Calculated properties

amorphous oxide of Ga and Zn in the atomic ratio 1:5, Zn atom (bonded to 4 O; 3.03 Å from the defect) at interstitial H (charge +1; as a hydroxyl; nearest metals Zn at 2.5 Å, Zn at 2.5 Å, Zn at 2.6 Å, Zn at 2.8 Å and Zn at 2.9 Å) / HSE06 on r2SCAN geometries (remark: such values missed their lab check; a learned potential made the glass; includes a lasting rearrangement of the glass) / electric quadrupole interaction constant C_Q(⁶⁷Zn) 27.5 MHz